[DFT-PBEsol] YMn2SnSi (I4mm), +2% uniaxial deformation along [110]: cell parameter a = 3.977 Å, length of lattice vector c = 11.10 Å, density ρ = 6.540 g/cm^3, mean nearest-neighbor separation = 2.527 Å, smallest first-neighbour distance of silicon = 2.340 Å, maximum first-shell bond length around silicon = 2.340 Å
[OFR2] LiZn2GaO4 (I-42m): effective mass of electrons = 0.27 m₀
[PBEsol+DMFT] VPt2S6 (P-3m1), at 4 GPa: theoretical bandgap = 0.00 eV
[PET-MAD-S 1.6+D3(BJ) (machine-learned potential)] LiHgPS4 (I-4) (remark: without LO-TO splitting): highest-frequency Γ mode without LO–TO splitting = 535 cm^-1
[WC] SrFeAlSe4 (P4/nbm), at 3 GPa: theoretical bandgap = 0.00 eV
[SevenNet-0 (machine-learned potential)] Sn2GePb (I-42d) (remark: without LO-TO splitting): highest-frequency Γ mode without LO–TO splitting = 182 cm^-1
[DFT-r2SCAN] K2ZrPoO6 (Fm-3m): bulk modulus B = 148 GPa
[DFT-PBEsol] ordered AgAl0.5Ga0.5S2 (I-42m): bulk modulus B = 74 GPa